Calculated properties

* baddeleyite-type TaNO: HSE06@PBE computed band gap 3.30 eV; vs measured: band gap = 2.5 eV